fct CoPt, double counting: fixed, kelvin: 600
functional: PBEsol+DMFT at 600 K with a fixed double counting, paramagnetic
paramagnetic DMFT band gap: 0.0 eV
DMFT mass enhancement 1/Z: 3.00
Sommerfeld coefficient γ per formula unit from DMFT: 41.9 mJ/(mol K²)
largest long-lived local moment of the paramagnet along a single axis from dynamical mean-field theory: 1.40 μ_B
largest instantaneous local magnetic moment along one axis from DMFT: 1.84 μ_B
experimental value: CoPt (phase not stated): band gap 0 eV (metallic, no gap)

Cu2SnPS4F (space group P4/nmm, tetragonal)
functional: r2SCAN+rVV10
magnetic moment: 0.00 μ_B/atom

TaIr2 intermetallic (space group I41/amd, tetragonal)
functional: DFT-r2SCAN
shear modulus of elasticity: 148 GPa
elastic modulus (E): 385 GPa

Sc16RhGa6Al9 intermetallic (space group Fm-3m, cubic)
functional: DFT-r2SCAN
average volume per atom: 18.8 A^3/atom